Calculations on TaMn2Si in Fm-3m, cubic with PBEsol yield a calculated band-gap energy of 0.00 eV.